## Ir(111)-(2×2)-O (θ = 1/4, fcc sites), surface Ir atom (bonded to O and 9 Ir, and to O of the adsorbate; 1.1 Å below the adsorbate-free surface's top heavy atom; one of 2 alike) beside intact adsorbed O2, coverage 0.98 × 10¹⁴ cm⁻²
r²SCAN ΔSCF on r²SCAN+rVV10 geometries results
Ir 4f7/2 core-level binding energy (CLBE, Fermi-level reference, aligned to one measured peak): 61.01 eV
Ir 4f7/2 binding energy shift relative to the substrate peak: 0.20 eV
Ir 4f7/2 XPS shift due to initial-state effects, measured from the substrate's own peak: 0.11 eV
final-state component of the Ir 4f7/2 CLS (referenced to the substrate line): 0.09 eV